[GGA-PBEsol] cubic FeIrAl2 (Fm-3m, #225), substitutional zinc impurity at the aluminum site, 12.5% Zn-doped: a-axis length = 5.854 Å, doped-site bond distance d_avg, averaged over the 8 nearest neighbours = 2.539 Å, relative change in mean atomic volume = 0.387 %
[rev-vdW-DF2] NbAs (I41md), (100) surface, 5.2 Å film (remark: doubtful: it includes the strain energy of another functional's geometry): surface formation energy = 2.5 J/m^2
[r²SCAN] SnSiO4 (Cmmm): a-axis length = 6.255 Å, cell length b = 6.426 Å, c-axis length = 2.950 Å
[optB88-vdW] SnZnSSe (R3m), neutral Se-on-S antisite, 28-atom cell, from the pure elements (remark: doubtful: it includes the strain energy of another functional's geometry): energy of formation = 0.5 eV
[RPBE] B2 IrAl (Pm-3m), neutral Al-on-Ir antisite, 32-atom cell, Al-rich (remark: doubtful: it includes the strain energy of another functional's geometry): energy of formation = 0.3 eV
[GGA-PBEsol] tetragonal TiPdZn2 (P4/mmm, #123), (110) surface plane, 8.5 Å thick layer: surface formation energy = 1.6 J/m^2
[GGA-PBE] AgAlSSe (R3m), Zn substituting for Al, under +3% of biaxial strain in the (0001) plane (on the ordered crystal's own axes), 14.3% Zn: a-axis length = 4.208 Å, c-axis length = 19.61 Å, average distance from the impurity site to its closest neighbour = 2.247 Å, relative change in mean atomic volume = 0.172 %
[GGA-PBEsol] D022 VNi3, (100) surface plane, 5.2 Å thick layer: surface formation energy = 3.1 J/m^2
[PBE+D3(BJ)] monoclinic ordered W0.5Mo0.5SeTe (Pm, #6): a-axis length = 6.108 Å, cell length b = 3.361 Å, c-axis length = 13.33 Å, β (conventional cell) = 96.00 deg
[GGA-PBEsol] sinoite (disilicon dinitride oxide), (110) surface plane, 18.8 Å thick layer: surface formation energy = 1.9 J/m^2
[PET-OMat-S+D3(BJ) (machine-learned potential)] monoclinic WMo2Se6 (Cm, #8): lowest optical phonon frequency at Γ (imaginary shown as negative) = 88.47 cm⁻¹
[revPBE] GaCo, film, in (110) orientation,, roughly 12 Å in thickness, outermost Ga sites occupied by Ti: electron work function = 4.1 eV
[LDA] indium bismuthide, film, in (100) orientation,, roughly 10 Å in thickness, outermost Bi sites occupied by As: near-Fermi-level density of states (DOS, window half-width ≈ 0.2 eV) = 0.304 states/eV per atom
[GGA-PBEsol] Ge3Sn (C2/m), (110) surface, 4.0 Å film, hydrogen-capped: slab thickness between the outermost non-H nuclei = 4.042 Å, minimum pair distance r_min (H atoms omitted) = 2.424 Å
[GGA-PBE] chalcopyrite copper aluminum sulfide: a-axis length = 5.336 Å, c-axis length = 10.55 Å, volumetric mass density = 3.419 g cm⁻³, mean distance to the closest neighbouring atom = 2.291 Å, average distance between Cu and its 4 nearest neighbours = 2.324 Å; vs experiment: a = 5.323, c = 10.44 Å (chalcopyrite, 298 K), density 3.45 g/cm³
[EAM (force field)] rhombohedral Pt3Pd2 (R-3m, #166): lowest optical phonon frequency at Γ (imaginary shown as negative) = 43.15 cm⁻¹